Simulation summary

With DFT (r2SCAN), we obtain for orthorhombic NiPt2Y2 in #71 a Drude plasma energy (mean over directions) of 3.777 eV and a resistivity times mean free path, ρλ (mean over directions) of 12.61 10⁻¹⁶ Ω m². With DFT (r2SCAN), we obtain for tetragonal MgBeSe2 in #115 a formation energy of -1.13 eV per atom. With BLYP, we obtain for tetragonal InAuSc2 in #123 (at 2 GPa) a computed band gap of 0.00 eV. With PBEsol+SOC, we obtain for YTiAu2Ge2 in P3m1 (on the lattice of YScAu2Ge2) a net magnetic moment of 0.18 μB per atom. Calculations on rhombohedral InHfSeS in #160 with hybrid DFT (HSE06) yield a density of states within about 0.2 eV of the Fermi level of 0.353 states/eV per atom and a mean Fermi velocity of 6.390 10⁵ m/s. With SevenNet-0 (machine-learned potential), we obtain for orthorhombic Nb2Ca2O7 in #36 a bulk modulus of 96 GPa. With DFT (r2SCAN), we obtain for LaGa3Al in I4mm a density of 6.016 g/cm³, a mean distance to the nearest neighbour of 2.707 Å, a lattice constant a of 4.518 Å, a lattice constant c of 10.14 Å and a mean distance from the Ga site to its first shell of neighbours of 2.596 Å. With DFT (r2SCAN), we obtain for monoclinic CdSbO2F in #11 a hole mass (harmonic mean over directions) of 0.864 m_e. Calculations on monoclinic ordered Rb0.5Cs0.25K0.25AgS in #12 (+1% biaxial strain in the (100) plane) with hybrid DFT (HSE06) yield a longest distance from S to its first shell of neighbours of 2.593 Å and a strain normal to the (100) plane of -0.658 %. With DFT (r2SCAN), we obtain for perovskite InLaO3 a mean electronic relative permittivity of 4.478 and a long-wavelength refractive index (mean over directions) of 2.116. Calculations on HfAlC2 in P4/mmm (-1.2% uniaxial strain along [001]) with HISS (remark: without LO-TO splitting) yield a highest zone-center phonon frequency of 708 cm⁻¹. Calculations on monoclinic ZnPb3Te4 in #12 with GFN1-xTB (tight binding) yield a lowest optical phonon at the zone centre (negative if imaginary) of 54.35 cm⁻¹. With DFT (PBEsol), we obtain for hexagonal Au2ScMg in #194 a density of states within about 0.2 eV of the Fermi level of 0.636 states/eV per atom, a shear modulus (Hill average) of 36.06 GPa, a Young's modulus (Hill average) of 97.19 GPa, an energy relative to the Fm-3m structure of 53.45 meV/atom, a Poisson's ratio (Hill average) of 0.348 and a longitudinal speed of sound in a polycrystal of 3.895 km/s. With HSE06@PBE, we obtain for LiBeAs in P4/nmm a computed band gap of 1.64 eV. With hybrid DFT (HSE06), we obtain for monoclinic PdPtBa4 in #12 a density of states within about 0.2 eV of the Fermi level of 0.442 states/eV per atom. Calculations on rhombohedral Sn3AsO4F3 in #146 with DFT-LDA (remark: doubtful: it includes the strain energy of another functional's geometry) yield a formation energy of -1.92 eV per atom. Calculations on rhombohedral ordered Hg0.4Zn0.6S0.2Se0.8 in #160 (+3.6% biaxial strain in the (11-20) plane) with hybrid DFT (HSE06) yield a volume of 26.0 Å³ per atom. Calculations on orthorhombic ordered Ga0.5Al0.5BN2 in #38 (+0.8% biaxial strain in the (001) plane) with PBEsol+D3(BJ) yield a computed smallest direct gap of 3.045 eV. With DFT (r2SCAN), we obtain for tetragonal ordered Mg0.25Cd0.25Zn0.5Te in #82 a volume of 31.4 Å³ per atom. Calculations on Cs5AuO2S in P4/mmm with hybrid DFT (HSE06) yield a computed smallest direct gap of 2.392 eV. Calculations on tetragonal Al2PtMo in #123 (on the lattice of MoCuAl2) with HISS yield a computed band gap of 0.00 eV. With DFT (PBEsol), we obtain for CrFeB8 in P2/m a longitudinal speed of sound in a polycrystal of 11.67 km/s, a transverse speed of sound in a polycrystal of 7.378 km/s and an elastic Debye temperature of 1255 K. With DFT (PBEsol), we obtain for tetragonal Al3P2N in #119 a bulk modulus of 109 GPa. With DFT (r2SCAN), we obtain for FeAsS4 in C2/m (remark: not the ground state) a largest spin moment on one atom of 1.167 μB.